Relaxed structures from a DFT study of SiH3Cl adsorbed on Si-terminated C54-TiSi2(111) precovered with 3.9 (Cp) per nm²

They can include metastable forms and reference structures, such as a clean host or a free molecule. Learned potentials proposed many of the starting structures, and made any amorphous part.

A slab (C35ClH38Si65Ti32), relaxed in rev-vdW-DF2 with the first 40 atoms held:
171
Lattice="13.9682 0 0 -5.9337 13.0041 0 0 0 27.5" pbc="T T F"
Si 10.981 0.555 6
Si 1.509 2.181 6
Si 6.006 3.806 6
Si 10.502 5.432 6
Si 1.03 7.057 6
Si 5.526 8.683 6
Si -3.946 10.308 6
Si 0.551 11.934 6
Si 8.08 1.548 6.934
Si -1.392 3.174 6.934
Si 3.104 4.799 6.934
Si 7.601 6.425 6.934
Si -1.871 8.05 6.934
Si 2.625 9.676 6.934
Si 7.122 11.301 6.934
Si -2.35 12.927 6.934
Ti 13.449 0.798 7.256
Ti 3.977 2.423 7.256
Ti 8.473 4.049 7.256
Ti -0.999 5.674 7.256
Ti 3.498 7.3 7.256
Ti 7.994 8.925 7.256
Ti -1.478 10.551 7.256
Ti 3.019 12.176 7.256
Ti 6.051 0.165 8.19
Ti 10.548 1.791 8.19
Ti 1.076 3.416 8.19
Ti 5.572 5.042 8.19
Ti 10.068 6.667 8.19
Ti 0.597 8.293 8.19
Ti 5.093 9.918 8.19
Ti -4.379 11.544 8.19
Si 1.948 1.04 8.512
Si 6.445 2.666 8.512
Si 10.941 4.291 8.512
Si 1.469 5.917 8.512
Si 5.965 7.542 8.512
Si -3.506 9.168 8.512
Si 0.99 10.793 8.512
Si 5.486 12.419 8.512
Si -1.457 6.95 9.447
Si 7.513 10.222 9.449
Si -1.935 11.834 9.444
Si 8.493 0.459 9.455
Si 12.993 2.086 9.457
Si 3.542 3.694 9.452
Si 8.011 5.344 9.459
Si 3.025 8.584 9.452
Si 4.349 1.288 9.713
Si 8.851 2.912 9.734
Si -0.628 4.546 9.728
Si 3.858 6.16 9.721
Si -1.112 9.398 9.718
Si 3.383 11.056 9.739
Si 8.362 7.806 9.768
Si 7.882 12.681 9.755
Si 1.439 2.283 10.532
Si -3.989 10.425 10.549
Si 0.476 12.071 10.534
Si 10.948 0.682 10.59
Si 5.938 3.917 10.579
Si 10.423 5.536 10.582
Si 0.934 7.163 10.613
Si 5.469 8.785 10.562
Ti 1.858 4.771 11.124
Ti -3.117 8.016 11.147
Ti 1.347 9.673 11.12
Ti -3.601 12.905 11.129
Ti 6.837 1.531 11.187
Ti 11.33 3.161 11.151
Ti 6.351 6.396 11.183
Ti 5.87 11.268 11.189
Ti 3.962 2.504 11.876
Ti 8.39 4.096 11.9
Ti -1.143 5.772 11.889
Ti 3.329 7.326 11.897
Ti -1.531 10.613 11.89
Ti 13.378 0.89 12.004
Ti 2.946 12.209 12.01
Ti 7.925 8.969 12.053
Si 4.789 0.14 12.208
Si 9.361 1.733 12.241
Si -0.227 3.462 12.212
Si 4.338 4.986 12.236
Si 8.836 6.574 12.232
Si 3.817 9.815 12.173
Si 8.347 11.527 12.211
Si -0.6 8.212 12.274
Si 1.678 2.147 12.864
Si -3.804 10.029 12.917
Si 0.604 11.619 12.947
Si 11.118 0.132 13.044
Si 5.53 8.296 12.985
Si 6.133 3.535 13.128
Si 10.625 5.185 13.165
Si 1.138 6.687 13.196
H -1.412 10.585 13.905
C -2.471 10.448 14.319
H 12.748 2.098 14.399
H 7.69 9.876 14.507
H 8.454 0.215 14.613
C 12.758 1.03 14.614
C 7.339 8.871 14.733
H 4.185 11.093 14.734
C 2.255 12.166 14.689
H 0.947 0.55 14.79
H 2.461 4.295 14.754
H -0.078 5.239 14.819
C 3.109 11.065 14.845
H -2.912 12.617 14.818
C -0.089 0.252 14.92
H 10.326 2.643 14.933
H -2.238 8.267 14.898
C 11.556 0.27 15.044
C 0.823 5.846 15.004
C 5.927 8.528 14.962
C 0.886 11.69 14.954
H 3.786 2.646 15.135
C 5.925 3.433 15.115
C 10.249 4.884 15.122
H 9.162 5.037 15.096
H 9.192 7.727 15.061
C 8.108 7.772 15.109
C -2.516 9.269 15.22
C 2.341 9.931 15.245
C -2.871 11.587 15.171
H 5.722 4.505 15.283
C 2.065 5.121 15.34
H 5.194 9.279 15.265
C 1.015 10.308 15.348
H 0.096 12.351 15.32
C 10.714 3.524 15.435
H 2.723 8.924 15.404
H 10.692 0.776 15.487
C 4.814 2.524 15.472
C 7.239 6.758 15.618
C 5.935 7.21 15.553
H 0.178 9.667 15.619
C 7.518 12.074 15.595
C 6.146 12.087 15.693
C 7.095 2.881 15.832
H 8.094 3.311 15.828
H 5.037 6.674 15.852
H 7.552 5.793 16.011
C 11.01 5.754 16.04
C 0.705 6.88 16.048
H 8.187 11.318 15.999
H 1.523 2.433 16.136
H -3.094 6.827 16.134
H -0.141 7.559 16.14
H 5.544 11.351 16.221
C 5.297 1.527 16.273
C 11.701 3.597 16.381
C 2.643 5.722 16.428
C -3.15 11.115 16.426
C 6.712 1.75 16.496
C -2.938 9.684 16.454
H 4.717 0.704 16.691
H 12.258 2.757 16.795
C -2.09 4.981 16.76
H 3.583 5.426 16.897
C 1.797 6.812 16.869
H 7.358 1.113 17.101
H -3.101 9.048 17.325
H -3.494 11.715 17.269
H -1.372 5.342 17.495
Si 1.505 2.768 17.583
H 2.003 7.461 17.719
H 0.535 3.845 17.895
H 2.865 3.072 18.093
Cl 0.842 1.043 18.56

A slab (C35ClH38Si65Ti32), relaxed in rev-vdW-DF2 with the first 40 atoms held:
171
Lattice="13.9682 0 0 -5.9337 13.0041 0 0 0 27.5" pbc="T T F"
Si 10.981 0.555 6
Si 1.509 2.181 6
Si 6.006 3.806 6
Si 10.502 5.432 6
Si 1.03 7.057 6
Si 5.526 8.683 6
Si -3.946 10.308 6
Si 0.551 11.934 6
Si 8.08 1.548 6.934
Si -1.392 3.174 6.934
Si 3.104 4.799 6.934
Si 7.601 6.425 6.934
Si -1.871 8.05 6.934
Si 2.625 9.676 6.934
Si 7.122 11.301 6.934
Si -2.35 12.927 6.934
Ti 13.449 0.798 7.256
Ti 3.977 2.423 7.256
Ti 8.473 4.049 7.256
Ti -0.999 5.674 7.256
Ti 3.498 7.3 7.256
Ti 7.994 8.925 7.256
Ti -1.478 10.551 7.256
Ti 3.019 12.176 7.256
Ti 6.051 0.165 8.19
Ti 10.548 1.791 8.19
Ti 1.076 3.416 8.19
Ti 5.572 5.042 8.19
Ti 10.068 6.667 8.19
Ti 0.597 8.293 8.19
Ti 5.093 9.918 8.19
Ti -4.379 11.544 8.19
Si 1.948 1.04 8.512
Si 6.445 2.666 8.512
Si 10.941 4.291 8.512
Si 1.469 5.917 8.512
Si 5.965 7.542 8.512
Si -3.506 9.168 8.512
Si 0.99 10.793 8.512
Si 5.486 12.419 8.512
Si -1.469 6.957 9.437
Si 7.514 10.224 9.447
Si -1.935 11.843 9.442
Si 8.498 0.456 9.456
Si 12.995 2.084 9.458
Si 3.536 3.7 9.459
Si 8.008 5.346 9.453
Si 3.024 8.591 9.457
Si 4.35 1.293 9.712
Si 8.85 2.911 9.732
Si -0.643 4.545 9.717
Si 3.862 6.164 9.734
Si -1.117 9.411 9.704
Si 8.359 7.806 9.764
Si 3.39 11.053 9.756
Si 7.884 12.685 9.756
Si 1.434 2.29 10.532
Si 0.939 7.169 10.541
Si -3.992 10.436 10.546
Si 0.489 12.059 10.543
Si 10.956 0.685 10.596
Si 5.949 3.917 10.582
Si 10.412 5.534 10.585
Si 5.469 8.794 10.565
Ti 11.328 3.167 11.14
Ti -3.142 8.02 11.12
Ti -3.599 12.916 11.128
Ti 6.844 1.525 11.178
Ti 1.856 4.794 11.166
Ti 6.355 6.399 11.179
Ti 1.358 9.647 11.173
Ti 5.871 11.273 11.192
Ti 3.974 2.498 11.879
Ti 8.396 4.102 11.897
Ti -1.16 5.775 11.87
Ti 3.382 7.307 11.948
Ti -1.54 10.635 11.884
Ti 13.383 0.901 12.004
Ti 2.947 12.212 12.018
Ti 7.939 8.98 12.053
Si 4.79 0.142 12.194
Si 9.379 1.737 12.239
Si -0.237 3.468 12.207
Si 4.376 4.956 12.241
Si 8.83 6.577 12.236
Si -0.702 8.249 12.179
Si 3.833 9.818 12.218
Si 8.356 11.54 12.203
Si 1.687 2.184 12.864
Si -3.798 10.036 12.915
Si 1.04 6.798 12.988
Si 5.584 8.302 12.997
Si 0.6 11.608 12.958
Si 11.127 0.118 13.059
Si 6.163 3.468 13.135
Si 10.636 5.219 13.176
H -1.396 10.575 13.887
C -2.449 10.415 14.317
H 12.739 2.133 14.411
H 7.558 9.994 14.414
H 8.424 0.307 14.472
C 12.777 1.071 14.648
C 7.303 8.969 14.679
C 2.199 12.286 14.699
H 0.978 0.653 14.814
H -2.906 12.574 14.847
H 10.526 2.648 14.895
H 3.42 7.628 14.927
H -2.158 8.228 14.886
C -0.05 0.327 14.953
H 9.104 4.9 15.03
C 1.273 6.903 15.016
H 9.258 7.998 14.975
C 5.934 8.529 15.004
H 4.097 11.197 14.982
C 0.807 11.877 14.959
C 11.595 0.272 15.06
C 6.094 3.373 15.13
C 10.198 4.861 15.116
C 2.731 6.796 15.052
C 8.178 7.955 15.071
C 3.02 11.221 15.083
C -2.435 9.23 15.214
C -2.833 11.543 15.193
H 0.022 12.601 15.193
H 3.907 2.735 15.25
H 6.015 4.462 15.307
H 4.052 5.047 15.317
C 3.052 5.465 15.283
C 0.768 5.58 15.316
H 0.735 7.82 15.269
H 5.159 9.242 15.298
C 10.788 3.553 15.435
C 1.848 4.72 15.439
H -0.286 5.32 15.381
H 10.715 0.748 15.507
C 4.931 2.571 15.582
H 1.785 3.642 15.578
C 2.211 10.19 15.636
C 0.884 10.583 15.588
C 7.591 12.128 15.614
C 7.422 6.915 15.692
C 6.086 7.263 15.681
C 6.218 12.097 15.699
C 7.248 2.761 15.832
H 8.274 3.116 15.773
H 0.02 10.02 15.943
H 2.579 9.249 16.038
H 8.28 11.378 15.998
C 10.809 5.788 16.087
H 7.833 6.012 16.137
H 5.27 6.695 16.123
H 10.557 6.84 16.187
H 5.641 11.327 16.205
C 5.369 1.589 16.424
C 11.707 3.708 16.436
C -2.808 9.635 16.468
C -3.046 11.062 16.456
C 6.805 1.716 16.588
H 2.154 1.627 16.747
C -2.26 5.095 16.85
H 4.751 0.825 16.898
H 12.338 2.926 16.858
H 7.422 1.07 17.213
H -2.915 8.993 17.342
H -3.355 11.648 17.321
H -1.633 5.512 17.639
Si 1.865 2.174 18.099
H 0.467 2.677 18.162
H 2.837 3.234 18.465
Cl 2.052 0.609 19.447

A slab (C35ClH38Si65Ti32), relaxed in rev-vdW-DF2 with the first 40 atoms held:
171
Lattice="13.9682 0 0 -5.9337 13.0041 0 0 0 27.5" pbc="T T F"
Si 10.981 0.555 6
Si 1.509 2.181 6
Si 6.006 3.806 6
Si 10.502 5.432 6
Si 1.03 7.057 6
Si 5.526 8.683 6
Si -3.946 10.308 6
Si 0.551 11.934 6
Si 8.08 1.548 6.934
Si -1.392 3.174 6.934
Si 3.104 4.799 6.934
Si 7.601 6.425 6.934
Si -1.871 8.05 6.934
Si 2.625 9.676 6.934
Si 7.122 11.301 6.934
Si -2.35 12.927 6.934
Ti 13.449 0.798 7.256
Ti 3.977 2.423 7.256
Ti 8.473 4.049 7.256
Ti -0.999 5.674 7.256
Ti 3.498 7.3 7.256
Ti 7.994 8.925 7.256
Ti -1.478 10.551 7.256
Ti 3.019 12.176 7.256
Ti 6.051 0.165 8.19
Ti 10.548 1.791 8.19
Ti 1.076 3.416 8.19
Ti 5.572 5.042 8.19
Ti 10.068 6.667 8.19
Ti 0.597 8.293 8.19
Ti 5.093 9.918 8.19
Ti -4.379 11.544 8.19
Si 1.948 1.04 8.512
Si 6.445 2.666 8.512
Si 10.941 4.291 8.512
Si 1.469 5.917 8.512
Si 5.965 7.542 8.512
Si -3.506 9.168 8.512
Si 0.99 10.793 8.512
Si 5.486 12.419 8.512
Si -1.458 6.951 9.447
Si 7.511 10.221 9.448
Si -1.935 11.835 9.443
Si 8.494 0.458 9.456
Si 12.993 2.086 9.457
Si 3.543 3.694 9.452
Si 8.011 5.345 9.46
Si 3.024 8.584 9.452
Si 4.349 1.288 9.712
Si 8.851 2.911 9.735
Si -0.628 4.548 9.729
Si 3.859 6.161 9.722
Si -1.112 9.397 9.717
Si 3.384 11.055 9.74
Si 8.362 7.807 9.77
Si 7.881 12.681 9.753
Si 1.439 2.286 10.527
Si -3.99 10.424 10.549
Si 0.475 12.071 10.53
Si 10.947 0.683 10.589
Si 5.936 3.919 10.58
Si 10.422 5.536 10.584
Si 0.935 7.162 10.614
Si 5.468 8.785 10.565
Ti 1.861 4.77 11.125
Ti -3.118 8.016 11.146
Ti 1.347 9.674 11.121
Ti -3.603 12.905 11.125
Ti 6.837 1.531 11.187
Ti 11.332 3.161 11.153
Ti 6.35 6.396 11.187
Ti 5.867 11.27 11.186
Ti 3.962 2.506 11.875
Ti 8.392 4.099 11.9
Ti -1.144 5.769 11.895
Ti 3.322 7.324 11.898
Ti -1.532 10.613 11.889
Ti 13.384 0.893 11.998
Ti 2.953 12.213 12.01
Ti 7.915 8.969 12.058
Si 4.781 0.142 12.205
Si 9.364 1.737 12.243
Si -0.22 3.458 12.206
Si 4.337 4.987 12.246
Si 8.832 6.578 12.234
Si 3.817 9.815 12.175
Si 8.347 11.527 12.207
Si -0.598 8.212 12.268
Si 1.682 2.12 12.854
Si -3.807 10.028 12.919
Si 0.602 11.633 12.939
Si 11.127 0.137 13.043
Si 5.519 8.284 12.989
Si 6.13 3.529 13.125
Si 10.619 5.201 13.175
Si 1.134 6.681 13.201
H -1.404 10.564 13.897
C -2.461 10.432 14.319
H 12.752 2.123 14.412
H 7.573 9.942 14.49
H 8.469 0.253 14.583
C 12.775 1.062 14.652
C 7.266 8.923 14.715
H 4.173 11.112 14.749
C 2.257 12.209 14.681
H 2.088 4.074 14.788
H -0.272 5.379 14.814
H -2.879 12.602 14.829
H 0.968 0.626 14.862
H 10.522 2.663 14.932
H -2.233 8.245 14.894
C 3.096 11.101 14.86
C 0.881 11.755 14.944
C -0.066 0.308 14.977
C 11.577 0.276 15.046
C 0.704 5.86 14.984
H 9.167 7.848 15.007
C 5.873 8.525 14.975
C 6.002 3.445 15.112
H 9.132 4.939 15.092
C 10.227 4.883 15.137
C 8.083 7.85 15.073
C -2.499 9.251 15.217
C -2.841 11.571 15.179
H 3.801 2.891 15.291
H 5.919 4.529 15.297
C 1.84 4.986 15.327
H 5.108 9.245 15.275
C 2.312 9.983 15.272
H 0.095 12.432 15.29
C 10.822 3.573 15.442
H 2.678 8.972 15.444
C 0.99 10.38 15.363
H 10.7 0.763 15.486
C 4.83 2.656 15.553
C 7.263 6.807 15.599
C 5.941 7.21 15.566
H 0.141 9.759 15.64
C 7.55 12.11 15.627
H 8.192 3.095 15.666
C 6.176 12.094 15.692
C 7.156 2.775 15.755
H 5.073 6.64 15.895
H 7.62 5.855 15.984
C 0.747 6.939 15.989
H 8.224 11.353 16.022
C 10.907 5.819 16.052
H 0.002 7.727 16.069
H 10.664 6.872 16.153
H 5.578 11.332 16.186
C 5.26 1.62 16.333
C 11.815 3.74 16.371
C 2.526 5.545 16.373
C -3.102 11.097 16.436
C 6.702 1.697 16.46
C -2.9 9.665 16.459
H 4.629 0.863 16.799
H 12.477 2.964 16.757
C -2.109 5.133 16.756
H 3.426 5.138 16.835
C 1.847 6.755 16.783
H 7.318 0.998 17.026
H -3.05 9.028 17.331
H -3.422 11.696 17.289
H -1.413 5.559 17.478
H 2.164 7.405 17.599
H 8.749 4.761 17.775
Cl 5.96 4.783 18.625
Si 7.958 4.331 18.957
H 8.085 2.869 19.183
H 8.386 5.083 20.167

A slab (C35ClH38Si65Ti32), relaxed in rev-vdW-DF2 with the first 40 atoms held:
171
Lattice="13.9682 0 0 -5.9337 13.0041 0 0 0 27.5" pbc="T T F"
Si 10.981 0.555 6
Si 1.509 2.181 6
Si 6.006 3.806 6
Si 10.502 5.432 6
Si 1.03 7.057 6
Si 5.526 8.683 6
Si -3.946 10.308 6
Si 0.551 11.934 6
Si 8.08 1.548 6.934
Si -1.392 3.174 6.934
Si 3.104 4.799 6.934
Si 7.601 6.425 6.934
Si -1.871 8.05 6.934
Si 2.625 9.676 6.934
Si 7.122 11.301 6.934
Si -2.35 12.927 6.934
Ti 13.449 0.798 7.256
Ti 3.977 2.423 7.256
Ti 8.473 4.049 7.256
Ti -0.999 5.674 7.256
Ti 3.498 7.3 7.256
Ti 7.994 8.925 7.256
Ti -1.478 10.551 7.256
Ti 3.019 12.176 7.256
Ti 6.051 0.165 8.19
Ti 10.548 1.791 8.19
Ti 1.076 3.416 8.19
Ti 5.572 5.042 8.19
Ti 10.068 6.667 8.19
Ti 0.597 8.293 8.19
Ti 5.093 9.918 8.19
Ti -4.379 11.544 8.19
Si 1.948 1.04 8.512
Si 6.445 2.666 8.512
Si 10.941 4.291 8.512
Si 1.469 5.917 8.512
Si 5.965 7.542 8.512
Si -3.506 9.168 8.512
Si 0.99 10.793 8.512
Si 5.486 12.419 8.512
Si -1.457 6.949 9.447
Si 7.513 10.22 9.448
Si -1.935 11.833 9.444
Si 8.493 0.458 9.456
Si 12.993 2.085 9.457
Si 3.543 3.693 9.452
Si 8.011 5.343 9.46
Si 3.025 8.582 9.452
Si 4.349 1.286 9.713
Si 8.852 2.911 9.736
Si -0.628 4.546 9.729
Si 3.86 6.159 9.722
Si -1.112 9.396 9.718
Si 3.383 11.055 9.737
Si 8.363 7.805 9.77
Si 7.882 12.679 9.753
Si 1.44 2.284 10.526
Si 0.473 12.069 10.53
Si 10.947 0.681 10.589
Si 5.938 3.915 10.582
Si 10.423 5.533 10.585
Si 0.936 7.161 10.615
Si 5.472 8.782 10.565
Si -3.988 10.422 10.552
Ti 1.86 4.768 11.125
Ti -3.117 8.013 11.144
Ti 1.347 9.673 11.118
Ti -3.603 12.903 11.127
Ti 6.838 1.527 11.191
Ti 11.332 3.158 11.155
Ti 6.351 6.392 11.185
Ti 5.868 11.267 11.184
Ti 3.961 2.502 11.876
Ti 8.39 4.094 11.904
Ti -1.142 5.766 11.894
Ti 3.324 7.32 11.897
Ti -1.53 10.61 11.891
Ti 13.385 0.888 11.998
Ti 2.957 12.207 12.009
Ti 7.917 8.964 12.059
Si 4.782 0.139 12.211
Si 9.365 1.731 12.246
Si -0.22 3.455 12.208
Si 4.337 4.982 12.245
Si 8.834 6.572 12.236
Si 3.821 9.808 12.168
Si 8.349 11.52 12.208
Si -0.594 8.208 12.27
Si 1.68 2.11 12.852
Si -3.805 10.015 12.922
Si 0.607 11.635 12.94
Si 11.132 0.131 13.042
Si 5.521 8.274 12.991
Si 6.131 3.526 13.131
Si 10.623 5.192 13.174
Si 1.139 6.671 13.204
H -1.406 10.563 13.903
C -2.461 10.409 14.323
H 12.769 2.097 14.415
H 7.601 9.899 14.504
H 8.496 0.219 14.617
C 12.786 1.036 14.654
C 7.284 8.883 14.733
H 4.202 11.077 14.715
C 2.285 12.172 14.687
H 2.104 4.053 14.761
H -0.247 5.372 14.832
C 3.126 11.059 14.821
H 0.977 0.588 14.863
H 10.538 2.644 14.911
H -2.201 8.218 14.875
C 0.911 11.711 14.945
H -2.904 12.568 14.86
C -0.058 0.276 14.979
C 11.584 0.256 15.047
C 0.734 5.846 14.993
H 9.175 7.797 15.036
C 5.886 8.496 14.978
C 5.952 3.427 15.119
H 9.15 4.916 15.098
C 10.245 4.863 15.131
C 8.09 7.807 15.097
H 3.78 2.744 15.202
C -2.478 9.217 15.21
C 2.343 9.927 15.204
C -2.851 11.534 15.198
H 5.801 4.505 15.292
C 1.867 4.96 15.313
H 2.709 8.911 15.343
H 5.128 9.221 15.284
C 1.023 10.321 15.317
H 0.129 12.375 15.324
C 10.845 3.552 15.422
H 10.71 0.749 15.488
C 4.81 2.568 15.507
C 7.26 6.767 15.615
C 5.941 7.178 15.568
H 0.175 9.694 15.58
C 7.552 12.08 15.629
C 6.177 12.07 15.692
C 7.114 2.822 15.809
H 8.133 3.205 15.776
H 5.063 6.615 15.883
H 7.608 5.812 16.003
C 10.929 5.793 16.049
C 0.795 6.91 16.012
H 8.222 11.32 16.025
H 0.054 7.7 16.115
H 10.687 6.846 16.158
H 5.574 11.311 16.185
C 5.268 1.552 16.298
C 11.841 3.713 16.349
C 2.567 5.498 16.36
C 6.696 1.714 16.487
C -2.874 9.615 16.458
C -3.098 11.044 16.451
H 4.666 0.753 16.733
H 12.501 2.935 16.73
C -2.085 5.103 16.744
H 3.465 5.075 16.81
C 1.901 6.708 16.793
H 7.327 1.05 17.078
H -3.004 8.968 17.327
H -3.417 11.629 17.314
H -1.388 5.524 17.469
H 2.228 7.344 17.616
H 2.603 12.011 17.706
H 2.452 9.711 18.53
Cl -0.054 11.193 18.572
Si 2.01 11.115 18.735
H 2.374 11.581 20.099
